With r2SCAN meta-GGA, we obtain for GaIn₃Se₂Y₄ (Pm) a shortest In–neighbor distance in the first coordination shell of 2.605 Å and a longest In–X distance (X = first-shell neighbor) of 2.728 Å.

Calculations on AlIn3P3Sb (Pm) with r2SCAN meta-GGA yield a shortest In–neighbor distance in the first coordination shell of 2.555 Å and a longest In–X distance (X = first-shell neighbor) of 2.791 Å.

With r2SCAN meta-GGA, we obtain for AgBiIn₂NiSb (C2) a shortest In–neighbor distance in the first coordination shell of 2.912 Å and a longest In–X distance (X = first-shell neighbor) of 3.817 Å.

With HSE06 hybrid DFT, we obtain for As₃Ba₃In₂P (C2) a shortest In–neighbor distance in the first coordination shell of 2.585 Å and a longest In–X distance (X = first-shell neighbor) of 2.730 Å.

With r2SCAN meta-GGA, we obtain for In4N3As (P3m1) (-2.4% uniaxial strain along [0001]) (remark: doubtful: the k-mesh, or the interpolation on it, may be too coarse) a shortest In–neighbor distance in the first coordination shell of 2.143 Å and a longest In–X distance (X = first-shell neighbor) of 2.220 Å.

With GGA-PBEsol, we obtain for AuInTe₄ (C2/m) a shortest In–neighbor distance in the first coordination shell of 2.935 Å and a longest In–X distance (X = first-shell neighbor) of 2.975 Å.